compound; symmetry; case; experiment; method; remark; result
Sc₄AlN₃; P6₃/mmc, hexagonal; -; -; HSE12s; -; bulk modulus B 153 GPa
SrFeO6I; P312; (11-20) surface, 7.8 Å film; -; BLYP; not the ground state; ionization potential 5.42 eV
V₆WO₁₂; R3̄, rhombohedral; W_V⁰ defect, 38-site supercell; -; PBEsol; doubtful: the cell isn't fully relaxed; "density of states N(E) averaged over approximately E_F ± 0.4 eV 0.634 states/eV per atom; near-E_F spin polarization 62.81 %; total spin moment m_s of the cell 21.86 μB; largest on-site spin moment 1.586 μB"
Mg₂CdZn₃S₆; Cm, monoclinic; Cdᵢ⁰ defect, 24-site supercell, all Δμ = 0 relative to the elemental phases; -; PBEsol+D3; doubtful: it includes the strain energy of another functional's geometry; defect formation energy 2.59 eV
(112̄0) BaCuBi surface; P6̄m2, hexagonal; slab thickness = 11.6 Å; -; HISS; -; E_vac − E_CBM 2.97 eV
CsTl₂NbSe₄; I4̄2m, tetragonal; -; -; r²SCAN; -; volume per atom 34.7 Å^3/atom
Ta₆NbWC₈; Immm, orthorhombic; Nb_Ta⁰ defect (site 2 of 3), 32-site supercell, all Δμ = 0 relative to the elemental phases; -; r²SCAN; doubtful; defect formation energy 0.00 eV
YSc2Sb3; I4/mmm; (100) surface, 8.4 Å film; -; PBEsol; -; surface formation energy 1.11 J/m²
(100) RuWO₅ surface; Pmma, orthorhombic; slab thickness = 5.8 Å; -; CHGNet 0.3.0 (machine-learned potential); -; surface formation energy 0.46 J/m²
(110) FeIrCo₄ surface; Pmmm, orthorhombic; slab thickness = 6.2 Å; -; PBEsol; not the ground state; "density of states N(E) averaged over approximately E_F ± 0.2 eV 1.288 states/eV per atom; near-E_F spin polarization -27.56 %; largest on-site spin moment 2.770 μB"
hexagonal La2O3; P-3m1; Se substituting for O (6-fold site), 1 in 18; -; HSE06; -; "lattice parameter a 3.953 angstrom; lattice parameter c 6.320 angstrom; average of the 6 shortest interatomic distances from the doping site 2.952 angstrom; relative change in volume per atom 4.756 %"
(101̄1) Sc₂Hf₃N₄ surface; P3̄m1, trigonal; slab thickness = 8.1 Å; -; HSE06; -; workfunction 3.39 eV
zinc-blende indium phosphide; F4̄3m, cubic; Lu_In defect, 1/16 substitution; undoped InP (F-43m): band gap = 1.35 eV (300 K); HISS; -; "computed widest gap in the density of states around E_F 2.047 eV; computed HOMO-LUMO energy gap ΔE_HL 2.047 eV"
RbGaP; C2/m, monoclinic; -; -; HSE06; -; "computed widest gap in the density of states around E_F 1.034 eV; computed HOMO-LUMO energy gap ΔE_HL 1.034 eV"
AuCu₆Sn₅; P6̄m2, hexagonal; Vac_Sn⁰ defect (site 3 of 3), 36-site supercell, all Δμ = 0 relative to the elemental phases; -; PET-OMat-S (machine-learned potential); -; defect formation energy 1.47 eV
TaCo₂; Fd3̄m, cubic; Cr_Co defect, 1/16 substitution; -; optB88-vdW; -; density of states N(E) averaged over approximately E_F ± 0.4 eV 1.367 states/eV per atom
SrCaNI; R3̄m, rhombohedral; -; -; PBEsol+D3(BJ); doubtful; effective mass of electrons 0.25 m_0
FeCo₅Al₆; Cmmm, orthorhombic; Al_Co⁰ defect (site 3 of 3), 36-site supercell; -; EV93; -; density of states N(E) averaged over approximately E_F ± 0.4 eV 0.390 states/eV per atom
Hf₂ZrNi₂Si₃; C2/m, monoclinic; Pd_Ni defect (site 1 of 2), 1/12 substitution; -; PBEsol; -; substitution energy 0.06 eV
(010) IrCo₂Cu₂Al₅ surface; C2/m, monoclinic; slab thickness = 4.0 Å; -; HSE06; doubtful: it includes the strain energy of another functional's geometry; surface formation energy 1.74 J/m²
RbK₂Cu₃As₂; R3̄m, rhombohedral; P_As defect, 1/8 substitution; -; HSE06; doubtful: it includes the strain energy of another functional's geometry; substitution energy 0.03 eV
Na3Ba3AsSb2; P-62m; neutral Sb vacancy, 27-atom cell, from the pure elements; -; PET-OMat-S (machine-learned potential); -; defect formation energy 3.11 eV
(010) InGa₂P₂Sb surface; Imm2, orthorhombic; slab thickness = 10.3 Å; -; r2SCAN+rVV10; -; E_vac − E_CBM 4.22 eV
La₉Al₃N₂; P3̄m1, trigonal; Cd_Al defect (site 2 of 2), 1/6 substitution; -; HSE06; doubtful: it includes the strain energy of another functional's geometry; substitution energy 0.20 eV
(110) La₈AgCu₂ surface; C2/m, monoclinic; slab thickness = 14.9 Å; -; N12; -; workfunction 2.37 eV
(101) YTi₂S₄I surface; P4/mmm, tetragonal; slab thickness = 8.3 Å; -; PET-OMAD-S (machine-learned potential); doubtful: the cells may differ in a second way, such as a distortion that only some of them made, so their differences needn't come from the stated change; surface formation energy 0.10 J/m²
SrTa₄O₁₁; P6₃22, hexagonal; Ca_Ta defect (site 2 of 2), 1/8 substitution; -; sX-LDA; -; "computed widest gap in the density of states around E_F 1.196 eV; computed HOMO-LUMO energy gap ΔE_HL 0.245 eV; total spin moment m_s of the cell 3 μB; largest on-site spin moment 0.563 μB"
Ti2Rh9Cu; P4/mmm; neutral H interstitial, 48-atom cell; -; r²SCAN; -; density of states N(E) averaged over approximately E_F ± 0.4 eV 0.846 states/eV per atom
Na₂Li₂NpO₅; Cm, monoclinic; Pb_Na defect (site 1 of 2), 1/8 substitution; -; HSE06; doubtful; computed widest gap in the density of states around E_F 1.314 eV
BaAu2GeTe4; I222; (010) surface, 11.9 Å film; -; HSE06; -; computed energy gap 1.40 eV
(110) Hf₃TaMn₄ surface; P4/mmm, tetragonal; slab thickness = 6.6 Å; -; PBEsol; -; "density of states N(E) averaged over approximately E_F ± 0.2 eV 1.151 states/eV per atom; near-E_F spin polarization -50.16 %; largest on-site spin moment 2.141 μB"
wolframite-type magnesium tungstate; -; Ti_W defect, 1/8 substitution; -; r²SCAN; -; "lattice parameter a 4.677 angstrom; b lattice parameter 5.691 angstrom; lattice parameter c 4.945 angstrom; average of the 6 shortest interatomic distances from the doping site 1.985 angstrom; relative change in volume per atom 0.361 %"